DFT results

Task: estimate the DD-PBE0 on HSE06 geometries result for interstitial N next to interstitial N in 4H-SiC [P63mc] (4H polytype, charge -1, spin 1/2, about C1 symmetry) (remark: this charge is never the stable one).
Answer: integrated spin density summed over all C sites 0.39 electrons, integrated spin density summed over all N sites 0.43 electrons and integrated spin density summed over all Si sites 0.19 electrons